First-principles data

## non-crystalline InGaZnO4, Zn atom (neighbours O at 1.85, 1.92, 2.11 and 2.16 Å; nearest metal Ga at 2.82 Å; 2.77 Å from the defect) at an O vacancy (charge +1; the missing O was bonded to 1 Ga and 3 Zn; nearest metals Ga at 1.6 Å, Zn at 2.0 Å, Zn at 2.7 Å, Zn at 2.8 Å and Ga at 3.6 Å)
LAK on r2SCAN geometries results
remark: a learned potential made the glass; this form is never the stable one in HSE06
integrated s spin density within the atom's PAW sphere: -0.001 electrons
p component of the local spin magnetization in the PAW sphere: -0.001 electrons
d contribution to the atomic spin moment inside the PAW sphere: 0.004 electrons